Within ωB97M-V/SMD//B3LYP-D4, the aqueous oxidation of the Ge-Ge bond of Ge(GeH3)3-GeH3 (a cluster model of germanium) by H2O2 (3 further explicit waters, etchant at 1 mol/L, one-step oxidation) (remark: this method missed its lab check) is found to have an electronic energy of the transition state relative to the separated reactants (2 Ge-O bonds form, Ge-Ge breaks and O-O breaks) of 116.3 kJ/mol.